* monoclinic Y2NBrCl2 [C2/m]: r2SCAN+rVV10 splitting of the top two valence bands 0.37 eV